compound; space group; system; theory; remark; result
ordered PbS0.2Te0.8; I4/mmm, no. 139; at 2 GPa; DFT (PBEsol); -; "unit-cell parameter a 4.436 Å; lattice parameter c 31.25 Å; density 8.525 g/cm3; avg. NN distance rNN 3.065 Å; shortest S nearest-neighbour distance 2.895 Å; distance from sulfur to the furthest atom in its first coordination sphere 3.137 Å"
layered perovskite Sr2MoO4; -; at 3 GPa; DFT (PBEsol); -; volume 13.5 A^3/atom
half-Heusler LuNiSb; -; +3.6% biaxial strain in the (111) plane, other dimensions held; DFT (PBEsol); without LO-TO splitting; highest optical phonon frequency at Γ 184 cm-1
δ-WN; P-6m2; -1% uniaxial strain along [1-100]; r2SCAN meta-GGA; -; "mean density of states in a window of roughly ±0.2 eV centred on EF 0.495 states/eV per atom; avg. Fermi velocity vF 7.293 10⁵ m/s; total energy per atom referenced to zero strain 1.699 meV atom⁻¹; axial stress under uniaxial loading (tensile positive) -5.213 GPa"